[B3LYP-D4/C-PCM with no outer waters] [Cd(HO2)3(H2O)2]− in water, distorted trigonal bipyramidal, singlet, ligand bound by 3 O, protonated at O ×3; ligand, in any protonation state: peroxide: min. Cd–O bond length (ligand O) = 2.218 Å, longest bond length from Cd to the ligand's O = 2.245 Å, shortest bond distance between cadmium and an aqua ligand = 2.407 Å, Cd–H2O bond length (max) = 2.494 Å